1. WC-type molybdenum mononitride (P-6m2), (11-20) surface plane, film 7.1 angstroms in thickness: PBEsol γ_surf 2.3 J/m²